Crystal & Space group & Case & Functional & Remark & Calculated band gap Eg [eV] & measured \\
\hline
PtNiAl2 & P4/mmm, tetragonal & - & DFT (PBE) & - & 0.00 & - \\
Na2LiAs3S6 & P2/m, monoclinic & - & DFT (PBEsol) & - & 0.00 & - \\
NaSrLaTeO6 & F-43m & - & DFT (PBE) & - & 2.98 & - \\
In6P3As2Sb & P-4m2 & - & revTPSS & doubtful: so small a gap may close between the k-points & 0.05 & - \\
In3Ga2AlP6 & Cm, monoclinic & - & r2SCAN+D3(BJ) & - & 1.55 & - \\
InScN2 & P3m1, trigonal & on the lattice of YScN2 & DFT-LDA & - & 1.00 & - \\
4H-silicon carbide & P6_3mc, hexagonal & +2.4% shear strain between [11-20] and [1-100] & HSE06@PBE & - & 3.00 & unstrained SiC (4H, P63mc): band gap = 3.3 eV (indirect) \\
cubic germanium monotelluride & - & - & DFT (PBEsol) & - & 0.19 & GeTe (R3m): optical gap = 0.8 eV (crystalline, approximate absorption edge, probably Burstein-shifted above the true gap) \\